Simulation summary

NiAs-type barium oxide [P6_3/mmc] was studied in B3LYP, where its calculated VBM–CBM gap equals 4.20 eV. In the lab, BaO (phase not stated) shows a band gap of 3.98 eV (2 K, direct, at X).
Within HSE, RbPbSbCl6 [P312] (under 1.5 GPa) is found to have a calculated VBM–CBM gap of 3.76 eV.
Within GGA-PBEsol, the sodium strontium rhodium fluoride NaSrRhF6 [P312] is found to have a calculated VBM–CBM gap of 2.04 eV.
Within AM05+SOC, AuCu4Sn [F-43m] is found to have a calculated VBM–CBM gap of 0.00 eV.
Within HSE, In2GaP2As [Cm] is found to have a calculated VBM–CBM gap of 1.17 eV.
the palladium nickel phosphide PdNiP [P-62m] (same cell size and shape as FeNiP) was studied in HSE, where its calculated VBM–CBM gap equals 0.00 eV.
tetragonal silicon disulfide [I-42d] was studied in HSE, where its calculated VBM–CBM gap equals 4.23 eV.
Within HISS+SOC, the Ca-Ag-Cu compound CaAgCu4 [F-43m] is found to have a calculated VBM–CBM gap of 0.00 eV.
Within HSE, MgLu2SiO6 [R-3] is found to have a calculated VBM–CBM gap of 6.98 eV.
the Y-Au-Li compound Y4Au3Li [P4/mmm] (ε_biax = +2.4% in the (001) plane) was studied in GGA-PBEsol, where its calculated VBM–CBM gap equals 0.00 eV.
Within DSH, SiPtO4 [I41md] is found to have a calculated VBM–CBM gap of 4.06 eV.
Ag2HgSiSTe3 [Cm] was studied in r²SCAN, where its calculated VBM–CBM gap equals 0.65 eV.
Within GGA-PBEsol, Pb2CuO2F2 [I4/mmm] is found to have a calculated VBM–CBM gap of 0.00 eV.
Within DFT-LDA, Co2B (dicobalt boride) [I4/mcm] (ε_biax = +1.6% in the (001) plane) is found to have a calculated VBM–CBM gap of 0.00 eV. As measured, unstrained Co2B (I4/mcm) has a band gap of 0 eV (a metal, no gap).
the sodium gold fluoride NaAuF6 [R-3] was studied in RS-DDH, where its calculated VBM–CBM gap equals 6.10 eV.
Within DFT-LDA, Cs2SnCl4Br2 [C2/m] is found to have a calculated VBM–CBM gap of 1.92 eV.
the indium gallium aluminum arsenide In3Ga2AlAs6 [Pmm2] was studied in DFT-LDA (remark: doubtful: the gap is so narrow that the bands may be crossed or inverted), where its calculated VBM–CBM gap equals 0.02 eV.
Within CAM-B3LYP, Li6Cl2IBr3 [P1] is found to have a calculated VBM–CBM gap of 8.47 eV.
Sr4AsSbBr2 [P2/m] was studied in HSE, where its calculated VBM–CBM gap equals 1.67 eV.
ordered Hf0.5Ti0.5WO4 [Cmmm] was studied in HSE, where its calculated VBM–CBM gap equals 0.00 eV.
Within PBEsol+DMFT, Zr2TiPt3GeSi2 [Imm2] is found to have a calculated VBM–CBM gap of 1.14 eV.
Within B3LYP, Cu2GeSSe2 [Cmc2_1] (ε_biax = +2.4% in the (010) plane) is found to have a calculated VBM–CBM gap of 1.02 eV.
Sn2Ge9C [P3m1] was studied in N12, where its calculated VBM–CBM gap equals 0.00 eV.
B3N2P [C222] (at 6 GPa) was studied in LC-ωPBE, where its calculated VBM–CBM gap equals 7.47 eV.
the vanadium molybdenum silicide V2MoSi [Ama2] was studied in PBEsol+DMFT, where its calculated VBM–CBM gap equals 0.00 eV.
ordered LuAgSe1.5S0.5 [Cm] (under 2 GPa) was studied in HSE, where its calculated VBM–CBM gap equals 2.61 eV.
the Hf-Pd-Ag-In compound HfPdAgIn [F-43m] was studied in r²SCAN, where its calculated VBM–CBM gap equals 0.00 eV.
Within HSE, InMoO4F [C2/m] is found to have a calculated VBM–CBM gap of 5.47 eV.
the strontium yttrium scandium telluride SrYScTe4 [P2/m] (ε_biax = +0.8% in the (001) plane) was studied in HSE, where its calculated VBM–CBM gap equals 1.32 eV.
Within optB88-vdW, the Ti-W-Co compound Ti3WCo2 [P4/mmm] is found to have a calculated VBM–CBM gap of 0.00 eV.
Within r²SCAN, Y2AsN [P4/mmm] (under 10 GPa) is found to have a calculated VBM–CBM gap of 0.00 eV.
Within HSE, TaNbMo2C3 [R3m] is found to have a calculated VBM–CBM gap of 0.00 eV.